First-principles data

At the r²SCAN with HSE06 band edges level, Mn on the Ge site in zinc blende Ge$_{0.5}$Si$_{0.5}$ (remark: unreliable, as a larger cell changes the relaxation energy greatly; this method missed its lab check on levels) shows a mean phonon energy (hole capture at charge -1) of 31 meV.